crystal  space group  system  method  remark  ⁹¹Zr principal hyperfine coupling constant of smallest magnitude [MHz]  ⁹¹Zr principal hyperfine coupling constant of intermediate magnitude [MHz]  ⁹¹Zr hyperfine interaction tensor eigenvalue of greatest magnitude [MHz]
monoclinic ZrO2  P21/c  Cl on O's site next to Nb on Zr's site, charge -1, spin 1/2, on the O site with 3 Zr at a mean 2.09 Å, about C1 symmetry, nucleus: Zr with 7 O at 2.06 to 2.30 Å, 3.4 Å from the atom with the most spin  HSE06  hardly checked against measurements for such a metal; the isotropic part is numerically unsure by about 3 MHz; the isotropic part lacks core polarization  -4.68  -5.90  -6.37